4H-silicon carbide, complex of a vacancy on the C sublattice and Al substituting for Si (V_C–Al_Si), hk configuration, C(h) and Si(k) sites, total magnetic moment 1 μ_B for q = 0 and 0 μ_B for q = -1
functional: HSE06
remark: the spin is unsure; such barriers missed their lab check, and real ones can be far lower
electron capture barrier Eb (classical, CCD, initial charge state q = 0): 0.05 eV
ΔEb for e⁻ capture (Marcus), initial charge state 0: 0.02 eV
classical hole-capture energy barrier from the crossing of the configuration-coordinate curves, initial charge -1: 1.93 eV
Marcus barrier height for hole trapping at the defect with charge -1: 1.71 eV

ferroelectric orthorhombic hafnia, interstitial O (O_i), spin state with total moment 0 μB for defect charge +2 and 1 μB for defect charge +1, metastable form of the defect at charge +2
functional: HISS
remark: a lower electronic state was found; one charge is never the lowest (negative U); one vibration describes it poorly; such barriers missed their lab check, and real ones can be far lower
classical hole-capture energy barrier from the crossing of the configuration-coordinate curves, initial charge +1: 0.58 eV